Simulation summary

With RPBE ΔSCF on r2SCAN+rVV10 geometries, we obtain for a surface Ti atom (bonded to 5 N, and to C of the adsorbate; level with the adsorbate-free surface's top heavy atom) beside intact adsorbed hexafluoroacetylacetone (enol) on clean TiN(100) slab (coverage 0.86 per nm²) (remark: its lab check passed, but had no case like this; at best metastable, as a reacted form is lower) a Ti 2p3/2 chemical shift referenced to the substrate's own Ti 2p3/2 line of 0.15 eV.
Calculations on a surface Ti atom (bonded to H and 7 Si, and to C and Al of the adsorbate; 0.1 Å above the adsorbate-free surface's top heavy atom) beside intact adsorbed AlMe3 on bare C54-TiSi2(001) (coverage 0.64 per nm²) with RPBE ΔSCF on r2SCAN+rVV10 geometries (remark: its lab check passed, but had no case like this; the thin slab distorts; the surface is metastable, as it has a lower form; a bond of the surface opens) yield a Ti 2p3/2 chemical shift referenced to the substrate's own Ti 2p3/2 line of 0.51 eV.